MoSeTe, sheet, +1.5% biaxial strain in its plane
functional: CHGNet 0.3.0 (machine-learned potential)
strain energy: 2.841 meV atom⁻¹
mean in-plane stress (σ$_{xx}$ + σ$_{yy}$)/2 (negative in compression): 0.689 N/m

orthorhombic Cd$_{5}$Hg$_{2}$SeTe$_{6}$ in Imm2, no. 44, (001) plane strained biaxially by +1%
functional: DFT (r2SCAN)
strain energy: 0.834 meV atom⁻¹
mean in-plane normal stress in the tension-positive convention: 0.383 GPa

orthorhombic Pb$_{3}$SnTi$_{2}$O$_{9}$ in Pmm2, no. 25, (010) plane strained biaxially by +3.6%
functional: PET-OMat-S (machine-learned potential)
strain energy: 11.20 meV atom⁻¹
mean in-plane normal stress in the tension-positive convention: 3.247 GPa

monoclinic TaNbO$_{5}$ in Cm, no. 8, strained +2.25% in shear between [100] and [010]
functional: SevenNet-0 (machine-learned potential)
strain energy: 0.480 meV atom⁻¹
shear stress component: 0.479 GPa

NaMnO2 in P-1, +0.5% uniaxial strain along [001]
functional: DFT (r2SCAN)
remark: doubtful: it includes the strain energy of another functional's geometry
strain energy: 0.779 meV atom⁻¹

Hf$_{2}$S$_{3}$Se, atomically thin sheet, uniaxial ΔL/L$_{0}$ = +0.75% along the in-plane direction orthogonal to a shortest lattice vector
functional: RPBE
strain energy: 0.438 meV atom⁻¹
σ$_{2D}$ (uniaxial, tensile positive): 0.531 N/m

Ti2SiGeN4O2 in P1, +1% biaxial strain in the (001) plane, other dimensions held
functional: MACE-MPA-0 (machine-learned potential)
strain energy: 1.730 meV atom⁻¹
mean in-plane normal stress in the tension-positive convention: 1.840 GPa

rhombohedral PbSnSTe in R3m, no. 160, (0001) plane strained biaxially by -1.5%
functional: DFT (LDA)
strain energy: 3.387 meV atom⁻¹
mean in-plane normal stress in the tension-positive convention: -1.321 GPa

monoclinic Hg$_{2}$Zn$_{2}$SeTe$_{3}$ in Pm, no. 6, (001) plane strained biaxially by -1%
functional: Stillinger-Weber (force field)
strain energy: 1.403 meV atom⁻¹
mean in-plane normal stress in the tension-positive convention: -0.777 GPa

rhombohedral Ni$_{3}$SO$_{6}$ in R3, no. 146, (0001) biaxial strain, ε$_{∥}$ = +1.5%, ε$_{⊥}$ = 0
functional: MACE-MPA-0 (machine-learned potential)
remark: not the ground state
strain energy: 6.917 meV atom⁻¹
mean in-plane normal stress in the tension-positive convention: 7.558 GPa

tetragonal Ca$_{4}$PBiO in I4mm, no. 107, (100) plane strained biaxially by -0.5%
functional: optB88-vdW
strain energy: 0.423 meV atom⁻¹
mean in-plane normal stress in the tension-positive convention: -0.567 GPa

Eu3FeO in Pm-3m, -2% biaxial strain in the (110) plane
functional: PET-OMat-S (machine-learned potential)
strain energy: 5.479 meV atom⁻¹
mean in-plane normal stress in the tension-positive convention: -1.678 GPa

orthorhombic CrTaS$_{4}$ in Cmmm, no. 65, +1.5% uniaxial strain parallel to [010]
functional: MACE-MPA-0 (machine-learned potential)
strain energy: 1.733 meV atom⁻¹
uniaxial stress σ (positive in tension): 1.873 GPa

monoclinic Na$_{6}$SiWO$_{8}$ in P2, no. 3, (100) plane strained biaxially by -0.5%
functional: PET-OMAD-S (machine-learned potential)
strain energy: 0.249 meV atom⁻¹
mean in-plane normal stress in the tension-positive convention: -0.676 GPa

antifluorite dilithium sulfide, (001) plane strained biaxially by -1%
functional: DFT-PBEsol
strain energy: 0.916 meV atom⁻¹
mean in-plane normal stress in the tension-positive convention: -0.989 GPa

monoclinic Zn$_{2}$Hg$_{2}$Se$_{3}$Te in Pm, no. 6, -1.2% uniaxial strain parallel to [100]
functional: Stillinger-Weber (force field)
strain energy: 0.845 meV atom⁻¹
uniaxial stress σ (positive in tension): -0.846 GPa

trigonal MgZnO$_{2}$ in P3m1, no. 156, +3.6% [0001] uniaxial strain, lateral dimensions fixed
functional: rigid-ion Morse (force field)
strain energy: 7.305 meV atom⁻¹
uniaxial stress σ (positive in tension): 5.525 GPa

rhombohedral NiFe in R$\bar{3}$m, no. 166, (0001) plane strained biaxially by -0.8%
functional: MACE-MPA-0 (machine-learned potential)
strain energy: 1.514 meV atom⁻¹
mean in-plane normal stress in the tension-positive convention: -2.690 GPa

rhombohedral CdHgSe$_{2}$ in R3m, no. 160, (0001) plane strained biaxially by -3%
functional: DFT (LDA)
strain energy: 13.02 meV atom⁻¹
mean in-plane normal stress in the tension-positive convention: -2.448 GPa

2H-gallium monophosphide, (0001) biaxial strain, ε$_{∥}$ = +3%, ε$_{⊥}$ = 0
functional: GFN1-xTB (tight binding)
strain energy: 19.93 meV atom⁻¹
mean in-plane normal stress in the tension-positive convention: 4.410 GPa

trigonal Ga$_{3}$Sb$_{2}$As in P3m1, no. 156, (0001) plane strained biaxially by -1.5%
functional: MACE-MPA-0 (machine-learned potential)
strain energy: 4.398 meV atom⁻¹
mean in-plane normal stress in the tension-positive convention: -1.720 GPa

tetragonal YSc$_{2}$InN$_{4}$ in I4/mmm, no. 139, +1.5% uniaxial strain parallel to [100]
functional: DFT-PBEsol
strain energy: 2.257 meV atom⁻¹
uniaxial stress σ (positive in tension): 3.959 GPa

monoclinic TaWC$_{2}$ in C2/m, no. 12, strained +4.5% in shear between [001] and [010]
functional: MACE-MPA-0 (machine-learned potential)
strain energy: 10.10 meV atom⁻¹
shear stress component: 3.969 GPa

rhombohedral CoAsO$_{3}$ in R3c, no. 161, (0001) plane strained biaxially by +1%
functional: DFT-PBEsol
strain energy: 1.888 meV atom⁻¹
mean in-plane normal stress in the tension-positive convention: 3.018 GPa
N(E) within ~0.2 eV of E$_{F}$: 0.254 states/eV per atom